PET-OMat-S (machine-learned potential) gives MoCs2I3Br3 (P3m1) (superlattice with 1/1 periodicity) a GH of 2.25 GPa, a Young's modulus E in the Hill approximation of 6.01 GPa, a Γ-point frequency of the computational cell's topmost phonon branch of 204.4 cm⁻¹, a VRH Poisson's ratio of 0.337, an isotropic aggregate VP of 1.473 km/s and an isotropic aggregate VS of 0.731 km/s.

vdW-DF3-opt1 gives SnIn (P-6m2) (superlattice with 1/1 periodicity) an electronic density of states near the Fermi level (within about 0.4 eV) of 0.544 states/eV per atom.